DFT results

Sr4O3F2 (space group C2/m)
functional: DFT (PBEsol)
volume: 18.6 Å³/atom

SrVNO2 (space group Ima2)
functional: DFT (PBEsol)
remark: doubtful
mean electronic relative permittivity: 7.407
long-wavelength refractive index (mean over directions): 2.722